Simulation summary

## triclinic Sr₂Al₂Si₂PN₅ (#1)
MACE-MPA-0+D3(BJ) (machine-learned potential) results
V/N: 14 Å^3/atom